We ran HSE06 on Ga2ScAlO6 [C2/m, No. 12] and found that its mean distance from the Ga site to its 5 nearest neighbours is 1.983 Å.